When the reaction O-[C4H12NSi]* + MoOCl4 → O-MoCl4(O[C4H12NSi])* at a full inhibitor layer of bis(dimethylamino)dimethylsilane (bound by SiMe2(NMe2)2 + H* → SiC4H12N* + C2H7N; 2.1 per nm²) on amorphous SiO2 with 4.1 OH per nm² (1.45 nm² cell) is calculated with HSE06-D3(BJ)//r2SCAN+rVV10 (remark: not checked against measurements; its electronic state is in doubt; one patch of a glass that a learned potential made; the adsorbed precursor is ionized, so this holds only at about one per cell; the slab has a lower form), the ETS − EIS, with the adsorbed state as initial state (IS) is 2.25 eV.

When a Zn atom (bonded to 4 O; 3.70 Å from the defect) at an O vacancy (charge +2; the missing O was bonded to 1 In, 1 Ga and 1 Zn; nearest metals Ga at 2.1 Å, In at 2.5 Å, Zn at 2.5 Å, In at 3.3 Å and Ga at 3.4 Å) in low-density amorphous structure of InGaZnO4 at 4.75 grams per cubic centimetre is calculated with r²SCAN (remark: not checked against measurements; a learned potential made the glass; without the cell's charged background, about 0.2 eV higher per unit of positive charge; with the core hole its sign may differ), the initial-state Zn 1s core-level shift (CLS) from the mean Zn binding energy in the defect-free film is -0.15 eV and the Zn 1s binding energy shift without final-state effects, relative to the same atom in the absence of the defect is 0.20 eV.

When the band of the Hf-Cl stretch of Cl bonded to Hf (the higher in wavenumber of 2 such; one mode per cell) at the reacting site after the step HfCl4 → HfCl3* + Cl* on bare GaAs(110) (1.4 nm² cell) is calculated with PBEsol (remark: the product may have lower forms), the average length of the bonds undergoing the stretching vibration is 2.281 angstrom.

We ran r2SCAN ΔSCF on r2SCAN+rVV10 geometries on an F atom (in F5W; bonded to W, and to Hf of the surface; one of 2 alike) of reacted WF6 (split into F5W (on Hf and O) and F (on Hf)) on clean monoclinic HfO2(-111) surface (surface coverage 0.76 nm⁻²) (remark: not checked against measurements; other products may be lower) and found that its chemical shift ΔEb of the fluorine 1s binding energy relative to fluorine bonded to tungsten in WF6 vapour is -3.77 eV, its F 1s BE shift, initial-state part (reference: F bonded to W in gas-phase WF6) is -2.47 eV and its final-state contribution to the F 1s core-level shift relative to F bonded to W in gas-phase WF6 is -1.30 eV.

We ran rev-vdW-DF2 on MoF3* decomposition to MoF2* + F* over Mo/N-terminated β-Mo2N(001) and found that its d(Mo–F) at the transition state for the bond being cleaved is 3.60 angstrom, its abs(ν_imag) at the TS, rigid slab is 102 cm⁻¹, its net atomic Bader charges summed over the adsorbate in the transition state is -1.34 e and its ZPE(TS) − ZPE(reactant state) is -0.03 eV.

When the gas-phase dissociative ionization e⁻ + RhCp(CO)(OH2) → RhCp(OH2) + CO⁺ + 2 e⁻ is calculated with ωB97M-V//ωB97X-D3(BJ) (remark: not checked against measurements), the thermodynamic threshold (T = 0 K) is 16.11 eV.

We ran harmonic transition-state theory on RPBE//rev-vdW-DF2 on the SiH3N(CH3)2* → N(CH3)2* + SiH3* step on the Si-terminated ZrSi2(021) slab (bulk axes ordered c < a < b) (remark: the path may rise further; only an estimate, as no saddle converged; the reactant is unbound in this method, so this means little) and found that its log10(kf/s⁻¹) at 200 °C is 10.8, its log10(kf/s⁻¹) at 300 °C is 11.2 and its log10(kf/s⁻¹) at 400 °C is 11.5.

We ran PBEsol on Ca-doped SrZrO3 perovskite (6 Ca replacing Sr per 8 f.u.) (one quasi-random atomic arrangement, vanishing stress tensor, symmetry P21/m, pseudo-cubic axes a, b, c from shortest to longest) (remark: not checked against measurements) and found that its unit-cell dimension a is 4.011 angstrom, its cell parameter along the b axis is 4.017 angstrom, its lattice constant c is 4.025 angstrom, its V/Z is 64.83 Å^3, its mean angle subtended at a shared anion by adjacent octahedral cations is 147.2 ° and its maximum deviation of the cell angles from 90° is 1.6 °.